r²SCAN-L gives Ni2PtRu3W2 [Fmmm] (remark: doubtful: it includes the strain energy of another functional's geometry) a mixing enthalpy with respect to P4/mmm WRu2Ni and P4/mmm WPt2Ni of -22.77 meV atom⁻¹.